Calculated properties

crystal & space group & case & functional & remark & surface energy γ [J/m²] \\
\hline
AsGaMo & I4mm & (100) face, film 4.9 angstroms in thickness & MACE-MPA-0 (machine-learned potential) & - & 1.24 \\
FePd3 & Pmmm & (110) surface, 6.7 Å film & MACE-MPA-0 (machine-learned potential) & - & 1.39 \\
Be$_{3}$S$_{2}$Te$_{2}$Zn & R3m & (11-20) face, film 7.7 angstroms in thickness & PBE & - & 0.29 \\
tetragonal double perovskite GaO$_{6}$SbSr$_{2}$ & - & (100) face, film 8.3 angstroms in thickness & r²SCAN+D3(BJ) & doubtful: it includes the strain energy of another functional's geometry & 1.60 \\